YLuO4 in C2/m by r2SCAN meta-GGA -> average distance from Y to its 7 nearest neighbors 2.320 Å, average distance from Lu to its 7 nearest neighbors 2.285 Å